First-principles data

SrCo2Ga2, (100) film, about 10 Å thick, with Sn for the outermost Ga by GGA-PBEsol → D(E) averaged from about 0.2 eV below to about 0.2 eV above EF 0.788 states/eV per atom, DOS spin polarization near EF -25.97 %, largest local magnetic moment (spin contribution) 1.066 Bohr magnetons
AuLiS2 in C2/m, (110) slab, 12.6-Å-thick slab by DFT-LDA → calculated min. direct gap 0.427 eV
RhCr in Cmmm, (100) slab, 5.7-Å-thick slab by r2SCAN+rVV10 → calculated band gap 0.0 eV
Rh4NiSi2 in R-3m, neutral Si-on-Ni antisite, 28-atom cell by GGA-PBEsol → D(E) averaged from about 0.4 eV below to about 0.4 eV above EF 0.618 states/eV per atom
tetragonal InKRb2F6 by HSE → calculated largest eigenvalue gap in the neighborhood of the Fermi level 7.559 eV, calculated ε(lowest unoccupied) − ε(highest occupied) 7.559 eV
CuGe2As3 in Imm2, (010) slab, 11.8-Å-thick slab by r²SCAN → surface energy γ 0.7 J/m²
PtV2 in Fmmm, (001) slab, 17.6-Å-thick slab by GGA-PBEsol → D(E) averaged from about 0.2 eV below to about 0.2 eV above EF 1.345 states/eV per atom
Zn7Nb6 in R-3m, W(Nb) (15-fold site), 1 out of 24 by r²SCAN → D(E) averaged from about 0.4 eV below to about 0.4 eV above EF 0.583 states/eV per atom
AgLaOSe in P4/nmm, neutral Vac(La), 32-atom cell, μi = μi(pure element) by DFT-LDA (remark: doubtful: it includes the strain energy of another functional's geometry) → defect formation energy 9.6 eV
BaPdGa in P63/mmc by PET-OMat-S (machine-learned potential) → modulus of rigidity (Hill average) 9.38 GPa, VRH-averaged elastic modulus E 26.20 GPa, elastic modulus C11 65.45 GPa, elastic modulus C12 53.25 GPa, elastic modulus C13 27.93 GPa, elastic modulus C33 47.34 GPa
CaBaSi in Pnma, (100) slab, 12.7-Å-thick slab by r²SCAN → VBM depth below vacuum 3.7 eV
Zn4CdO5 in I-4m2, Cu(Zn) (site 1 of 2), 1 out of 20 by r2SCAN+rVV10 → net spin magnetisation per cell 1 Bohr magnetons, largest local magnetic moment (spin contribution) 0.659 Bohr magnetons
Ga4Rh2Mg in P42/mnm, neutral Vac(Ga), 28-atom host supercell by MVS → D(E) averaged from about 0.4 eV below to about 0.4 eV above EF 0.376 states/eV per atom
Bi4Pb8I3Br in R-3m by PET-MAD-S 1.6 (machine-learned potential) → volume per atom 38 A^3/atom
Al6CuTi7 in P2/m, Zr(Ti) (site 2 of 4), 1 out of 14 by r2SCAN+SOC (remark: doubtful: it includes the strain energy of another functional's geometry) → substitutional energy 0.1 eV
Zn8Hg4InCd11S24 in P3m1 by GGA-PBEsol (remark: doubtful: the moment doesn't fit the electron count, so bands are partly filled on this k-mesh) → calculated largest eigenvalue gap in the neighborhood of the Fermi level 0.458 eV, calculated ε(lowest unoccupied) − ε(highest occupied) 0.000 eV